Formula	Symmetry	Method	Remark	Energy of mixing from ZnGeAs2 and ZnSiAs2 in the Ama2 structure [meV/atom]
Zn4SiGe3As8	C2	HSE	doubtful: it includes the strain energy of another functional's geometry	3.816